r2SCAN gives the (112) face of tetragonal Ni6GaSi (No. 123) a work function Φ of 4.86 eV.
r2SCAN+rVV10 gives the (001) face of orthorhombic Ca3Pd2Ga9 (No. 71) a work function Φ of 3.45 eV.
r2SCAN gives the (001) face of orthorhombic YNiO3 perovskite a work function Φ of 5.54 eV.
r2SCAN+rVV10 gives the (001) face of tetragonal SrNi2Sb2 (No. 139) (spin polarization neglected) a work function Φ of 2.44 eV.